Simulation summary

Calculations on O_Ge in diamond-cubic germanium (charge state 0, optimized geometry with off-center O) with HSE06 (partly with r²SCAN force constants) + T-matrix (remark: not checked against measurements; from a small supercell, whose images affect the defect strongly; rough, as an atom is too loosely held to be harmonic; rough, as it relaxed to another structure than r2SCAN's; that move may be an artifact of one k-point; rough, as its distortion may be an artifact of one k-point) yield a resonance frequency for phonon scattering of 0.84 THz.

With PBEsol (partly with r²SCAN force constants) + T-matrix, we obtain for Cu_C in 4H-silicon carbide (4H phase, k-type C position, uncharged defect, 3 unpaired e⁻) (remark: not checked against measurements; leaves out scattering by the defect's spin or reorientation; from a small supercell, whose images affect the defect strongly) a resonance frequency for phonon scattering of 3.8 THz.